DFT results

rhombohedral silver iron oxide (AgFeO2) in #166; PBEsol; unit-cell parameter a: 2.812 angstrom; cell length c: 18.94 angstrom [lab value: a = 3.039, c = 18.59 Å (delafossite, powder, Guinier camera XRD)]
CaSi, (001) film, about 10 Å thick; PBEsol; unit-cell parameter a: 4.473 angstrom; cell length b: 10.65 angstrom; mean nearest-neighbour distance: 2.724 angstrom; thickness d from the bottommost to the topmost atom: 8.172 angstrom
In2ScAlO6 in P-6m2; PBEsol; unit-cell parameter a: 3.363 angstrom; cell length c: 12.14 angstrom
LiBeAs in P4/nmm; PBE; unit-cell parameter a: 3.748 angstrom; cell length c: 6.199 angstrom; ρ_calc: 3.466 g/cc; mean nearest-neighbour distance: 2.444 angstrom; min. internuclear distance: 2.334 angstrom [lab value: a = 3.749, c = 6.219 Å (ZrSiS type, single crystal, X-ray diffraction), density 3.41 g/cm³ (ZrSiS type, single crystal)]